DFT results

beta-Si3N4 (space group P63/m), Sb on N's site, charge -1, spin 1/2, on the N site with 3 Si at a mean 1.74 Å, about Cs symmetry
functional: DD-PBE0 on HSE06 geometries
remark: this charge is never the stable one
integrated spin density summed over all N sites: 0.37 electrons
integrated spin density summed over all Sb sites: 0.01 electrons
integrated spin density summed over all Si sites: 0.62 electrons

sinoite (Si2N2O), vacant nitrogen site neighboring an oxygen-on-nitrogen antisite defect, q = +1, S = 1/2, approximately C1 symmetry
functional: PBEsol on HSE06 geometries
remark: this charge is never the stable one
integrated spin density summed over all N sites: 0.18 electrons
integrated spin density summed over all O sites: 0.14 electrons
integrated spin density summed over all Si sites: 0.67 electrons